DFT results

## Si(111) with a full monolayer of atomic H in atop positions, ordered monolayer of the alkene C8H8 (Si-H* + R-CH=CH2 → Si-CH2CH2R*, R = phenyl), 3.13 molecules per nm², 2 per cell
optB88-vdW on rev-vdW-DF2 geometries results
remark: not checked against measurements
SAM formation energy per molecule vs the unfunctionalized surface and gas-phase precursor (negative if exothermic): -1.67 eV

## (0001) face of α-quartz (SiO$_2$) carrying 9.7 geminal silanol groups per square nanometre, ordered monolayer of the silanetriol C6H8O3Si (O-H* + R-Si(OH)3 → O-Si(OH)2R* + H2O, R = phenyl), 4.87 molecules per nm², 2 per cell
BEEF-vdW on rev-vdW-DF2 geometries results
remark: not checked against measurements; the silanes aren't cross-linked; includes a rearrangement of the surface
SAM formation energy per molecule vs the unfunctionalized surface and gas-phase precursor (negative if exothermic): -0.23 eV

## β-Si$_3$N$_4$(0001) with surface densities of 6.0 nm⁻² for OH and 6.0 nm⁻² for NH, ordered monolayer of the aminosilane C14H16F17NSi (O-H* + R-SiMe2(NMe2) → O-SiMe2R* + HNMe2, R = 1H,1H,2H,2H-perfluorodecyl), 2 molecules per nm², 1 per cell
optB88-vdW on rev-vdW-DF2 geometries results
remark: not checked against measurements
SAM formation energy per molecule vs the unfunctionalized surface and gas-phase precursor (negative if exothermic): -1.91 eV

## bare Co(0001), ordered monolayer of the amine C6H7N (R-NH2 → RNH2*, R = phenyl), 4.76 molecules per nm², 2 per cell
rev-vdW-DF2 results
remark: not checked against measurements
SAM formation energy per molecule vs the unfunctionalized surface and gas-phase precursor (negative if exothermic): -0.77 eV
area-normalized reaction energy with respect to the uncoated substrate and the vapor (negative values favorable): -3.7 eV/nm²
bare-surface work function Φ$_0$: 5.23 eV

## bare monoclinic HfO2(-111), ordered monolayer of the thiol C6H5F9S (R-SH → RS* + H*, R = 1H,1H,2H,2H-perfluorohexyl, H* on a surface anion), 2.29 molecules per nm², 1 per cell
rev-vdW-DF2 results
remark: not checked against measurements
SAM formation energy per molecule vs the unfunctionalized surface and gas-phase precursor (negative if exothermic): -2.01 eV
area-normalized reaction energy with respect to the uncoated substrate and the vapor (negative values favorable): -4.6 eV/nm²

## bare α-Al2O3(0001), ordered monolayer of the phosphonic acid C18H39O3P (R-PO(OH)2 → RPO3H* + H*, R = octadecyl, H* on a surface anion), 5.11 molecules per nm², 1 per cell
r2SCAN+rVV10 on rev-vdW-DF2 geometries results
remark: not checked against measurements; protons moved, so the layer isn't quite the equation's product; includes a rearrangement of the surface
SAM formation energy per molecule vs the unfunctionalized surface and gas-phase precursor (negative if exothermic): -5.06 eV

## bare Ru(0001), ordered monolayer of the phosphonic acid C11H25O3P (R-PO(OH)2 → RPO3H* + ½ H2, R = undecyl), 4.54 molecules per nm², 2 per cell
rev-vdW-DF2 results
remark: not checked against measurements
SAM formation energy per molecule vs the unfunctionalized surface and gas-phase precursor (negative if exothermic): -2.94 eV
area-normalized reaction energy with respect to the uncoated substrate and the vapor (negative values favorable): -13.3 eV/nm²
bare-surface work function Φ$_0$: 5.34 eV

## clean Cu(111), ordered monolayer of the amine C10H6F17N (R-NH2 → RNH2*, R = 1H,1H,2H,2H-perfluorodecyl), 2.6 molecules per nm², 1 per cell
optB88-vdW on rev-vdW-DF2 geometries results
remark: not checked against measurements
SAM formation energy per molecule vs the unfunctionalized surface and gas-phase precursor (negative if exothermic): -1.78 eV

## clean ($\bar{1}$11) surface of monoclinic ZrO$_2$, ordered monolayer of the sulfonic acid C18H38O3S (R-SO3H → RSO3* + H*, R = octadecyl, H* on a surface anion), 4.51 molecules per nm², 2 per cell
BEEF-vdW on rev-vdW-DF2 geometries results
remark: not checked against measurements
SAM formation energy per molecule vs the unfunctionalized surface and gas-phase precursor (negative if exothermic): -2.65 eV

## bare (100) surface of TiN, ordered monolayer of the carboxylic acid C9H18O2 (R-COOH → RCOO* + ½ H2, R = octyl), 3.74 molecules per nm², 1 per cell
optB88-vdW on rev-vdW-DF2 geometries results
remark: not checked against measurements
SAM formation energy per molecule vs the unfunctionalized surface and gas-phase precursor (negative if exothermic): -3.31 eV

## bare Ta(110), ordered monolayer of the thiol C2H6S (R-SH → RS* + ½ H2, R = ethyl), 3.72 molecules per nm², 2 per cell
optB88-vdW on rev-vdW-DF2 geometries results
remark: not checked against measurements
SAM formation energy per molecule vs the unfunctionalized surface and gas-phase precursor (negative if exothermic): -2.92 eV

## bare Ir(111), ordered monolayer of the phosphonic acid C8H19O3P (R-PO(OH)2 → RPO3H* + ½ H2, R = octyl), 3.93 molecules per nm², 1 per cell
r2SCAN+rVV10 on rev-vdW-DF2 geometries results
remark: not checked against measurements; a thicker slab probably binds a little more strongly
SAM formation energy per molecule vs the unfunctionalized surface and gas-phase precursor (negative if exothermic): -2.16 eV